tetragonal Tl₂PtHfS₄ in No. 140 / PBE / E_f -0.77 eV atom⁻¹